Computed values

DFT (LDA) run on CuIrAs2I2 in P2_1/c (remark: without LO-TO splitting) finished: highest optical phonon frequency at Γ = 252 cm^-1